compound  symmetry  system  method  remark  result
Si–Si scission by H2O(l) at SiF2-Si in a Si(100) cluster model (edge site, H-terminated Si10 cage)  -  associative reaction in pure water with 3 more waters included explicitly  ωB97M-V/SMD//B3LYP-D4  this method missed its lab check; the change with temperature is unreliable  Gibbs free energy barrier at 80 °C (largest rise from the reactants or any preceding minimum) 62.8 kJ/mol; log10 k (Eyring, per bond, k in s⁻¹, 80 °C, pure water) 3.6; Gibbs free energy barrier at 160 °C (largest rise from the reactants or any preceding minimum) 76.4 kJ/mol; log10 k (Eyring, per bond, k in s⁻¹, 160 °C, pure water) 3.7
ruthenium metal  P6_3/mmc  freestanding NW (wire axis ∥ [0001], D = 1.22 nm), temperature 300 K, axial current flow, 37 atoms in the 1D unit cell  PBEsol on rescaled r2SCAN geometries  not checked against measurements; functionals differ widely on its moments; the k-mesh may miscount a channel; another spin state competes  Sharvin conductance 11.1 G₀; specific ballistic conductance G_b/A 0.739 ×10¹⁵ S/m²; per-area ballistic conductance ratio (G/A)/(G/A)_bulk 0.436; conductivity relative to bulk at the same constant relaxation time 0.112; majority-spin fraction of the ballistic conductance 51 %